Computed values

[GGA-PBEsol] LaCu2P2 in P-3m1 (remark: without LO-TO splitting): highest Γ-point phonon frequency = 324 cm^-1
[r²SCAN] Ir2RhAl4 in P2/m: average nearest-neighbor distance around Ir (CN = 11) = 2.682 Å, average nearest-neighbor distance around Rh (CN = 11) = 2.664 Å